Q: What does time-dependent LDA give for Be2Cl6Ra in P-1?
A: The energy of the dominant peak in the electron energy-loss spectrum from time-dependent DFT is 23.0 eV.

Q: What does time-dependent r2SCAN give for B2C2ReW2 in P63mc?
A: The energy of the dominant peak in the electron energy-loss spectrum from time-dependent DFT is 27.9 eV.

Q: What does time-dependent r2SCAN give for AlB5Os4Re2 in P-6m2?
A: The energy of the dominant peak in the electron energy-loss spectrum from time-dependent DFT is 28.0 eV.

Task: estimate the time-dependent LDA result for AgInMg2S4 in Cm.
Answer: energy of the dominant peak in the electron energy-loss spectrum from time-dependent DFT 15.9 eV